1. trigonal Pb2TaCGe2 in P3m1, trigonal: DFT (PBEsol) density of states N(E) averaged over approximately EF ± 0.2 eV 0.546 states/eV per atom
2. rhombohedral bismuth iron oxide, [11-20] axis strained uniaxially by +0.5%: DFT (PBE) (remark: not the ground state) mean lateral strain ε_lat -0.176 %
3. orthorhombic silicon(IV) oxide (SiO2) in Fddd, orthorhombic: DFT (LDA) mh* (harmonic average over directions) 2.205 mₑ
4. rhombohedral ordered CdSe0.5Te0.5 in R3m, rhombohedral: SCAN (remark: doubtful: it includes the strain energy of another functional's geometry) total energy with respect to the R-3m structure -142.4 meV per atom
5. In5P2Sb3 in Imm2, +2% uniaxial strain along [010]: DFT (r2SCAN) lattice parameter a 4.452 Å, b-axis length 22.67 Å, c lattice constant 6.219 Å, mass per unit volume 5.298 g/cm3, average nearest-neighbor distance ⟨dNN⟩ 2.657 Å, min. P–1NN distance 2.574 Å
6. trigonal intermetallic Ir3Co7 in P3m1, trigonal, pressurized to 10 GPa: DFT (PBEsol) (remark: doubtful: the cell isn't fully relaxed) density of states N(E) averaged over approximately EF ± 0.2 eV 1.081 states/eV per atom, spin polarization around the Fermi energy -15.12 %, largest local spin magnetic moment μ_spin 1.721 Bohr magnetons
7. MgZnSn4O10 in Amm2, +2% biaxial strain in the (001) plane: DFT (PBEsol) effective mass of electrons 0.24 mₑ
8. cuprite-type disilver oxide in Pn-3m, cubic: DFT (PBE) arithmetic mean of the Voigt and Reuss shear moduli 2.41 GPa, VRH Young's modulus 7.17 GPa, elastic stiffness constant C11 76.73 GPa, elastic stiffness constant C12 72.55 GPa, elastic stiffness constant C44 2.66 GPa, Voigt-Reuss-Hill Poisson ratio ν_VRH 0.484